Computed values

compound, space group, case, functional, substitution energy [eV]
Hg2 Yb1, "P6/mmm, hexagonal", "Sc(Yb) center, 1 in every 12 substituted", r2SCAN, 0.6